Computed values

[DFT (PBEsol)] ZrSiCSn (P3m1, no. 156): formation enthalpy = 0.3 eV per atom
[SevenNet-0 (machine-learned potential)] CdZn2As2 (P-42m, no. 111): formation enthalpy = 0.0 eV per atom
[SCAN] Au2In3Sb (R3m, no. 160) (remark: doubtful: it includes the strain energy of another functional's geometry): formation enthalpy = -0.3 eV per atom
[DFT (PBEsol)] Sn3SiC4 (Amm2), Ima2 order (remark: doubtful: it includes the strain energy of another functional's geometry): formation enthalpy = 0.6 eV per atom
[DFT-LDA] Sn2InN (P6_3/mmc, no. 194): formation enthalpy = 0.1 eV per atom
[DFT (r2SCAN)] TiGe (P6_3/mmc, no. 194), started as wurtzite: formation enthalpy = -0.2 eV per atom
[PBE+D3] In7AlN7As (Pm, no. 6): formation enthalpy = 0.0 eV per atom
[PET-OMAD-S (machine-learned potential)] V2WNb2C5 (R-3m): formation enthalpy = -0.4 eV per atom
[DFT (PBEsol)] In3Al3NSb5 (Pm, no. 6): formation enthalpy = 0.0 eV per atom
[DFT (PBEsol)] ordered Cd0.4Zn0.6S0.8Se0.2 (R3m, no. 160): formation enthalpy = -0.7 eV per atom
[LAK] MoCo2 (Fd-3m) (remark: doubtful: it includes the strain energy of another functional's geometry): formation enthalpy = 0.2 eV per atom
[PET-MAD-S 1.6 (machine-learned potential)] Nb2Ti2CN3 (Cmmm, no. 65): formation enthalpy = -1.4 eV per atom
[PET-OMat-S (machine-learned potential)] SnMgTe2 (R-3m, no. 166): formation enthalpy = -0.5 eV per atom
[BLYP] WMoSi4 (C2/m): formation enthalpy = -0.1 eV per atom
[PET-OMat-S (machine-learned potential)] NbCo6Ge4Si2 (P-6m2): formation enthalpy = -0.3 eV per atom
[optB88-vdW] ordered NaCl0.6Br0.4 (Immm, no. 71): formation enthalpy = -2.1 eV per atom
[SevenNet-0 (machine-learned potential)] TiSiP2O (Cc, no. 9): formation enthalpy = -1.1 eV per atom
[DFT-LDA] Co3Ni2Si10 (C2/m, no. 12) (remark: doubtful: it includes the strain energy of another functional's geometry): formation enthalpy = -0.6 eV per atom
[DFT (PBE)] PbSnCdS3 (I4mm, no. 107) (remark: doubtful: it includes the strain energy of another functional's geometry): formation enthalpy = -0.5 eV per atom
[MACE-MPA-0 (machine-learned potential)] In5N2P3 (Imm2, no. 44): formation enthalpy = 0.0 eV per atom
[RPBE] SnS2 (tin disulfide) (P6_3/mmc, no. 194) (remark: doubtful: it includes the strain energy of another functional's geometry): formation enthalpy = 0.0 eV per atom [experiment: SnS2 (P-3m1): formation enthalpy = -154 kJ/mol (298 K)]
[PBE+D3] ordered AlP0.8Sb0.1As0.1 (Pm, no. 6) (remark: doubtful: it includes the strain energy of another functional's geometry): formation enthalpy = -0.6 eV per atom
[DFT (PBE)] ScGa3O6 (R3): formation enthalpy = -2.2 eV per atom
[PBEsol+SOC] Ge7Se6Te (C2/m, no. 12) (remark: doubtful: it includes the strain energy of another functional's geometry): formation enthalpy = -0.2 eV per atom
[DFT (PBE)] InTe (indium monotelluride) (I4/mcm, no. 140): formation enthalpy = -0.3 eV per atom [experiment: formation enthalpy = -17.2 kcal/mol (298 K)]
[PET-OMat-S (machine-learned potential)] VSnS4 (Cmmm, no. 65): formation enthalpy = -0.4 eV per atom
[DFT (PBEsol)] ordered Ta0.5Nb0.5C (R-3m, no. 166): formation enthalpy = -0.7 eV per atom
[PET-OMAD-S (machine-learned potential)] ordered AlP0.5As0.5 (Ima2, no. 46): formation enthalpy = -0.5 eV per atom
[RPBE] AuBiF4 (Cmmm, no. 65) (remark: doubtful: it relaxed to a cell whose proportions differ from the given one's by over 8%): formation enthalpy = -1.6 eV per atom
[DFT (PBEsol)] Cd2SbCl (R3m, no. 160): formation enthalpy = -0.3 eV per atom
[PET-OMAD-S (machine-learned potential)] Sn5As3 (R3m, no. 160): formation enthalpy = 0.0 eV per atom
[PBEsol+D3(BJ)] Ga3As2Sb (Cm, no. 8) (remark: doubtful: it includes the strain energy of another functional's geometry): formation enthalpy = -0.2 eV per atom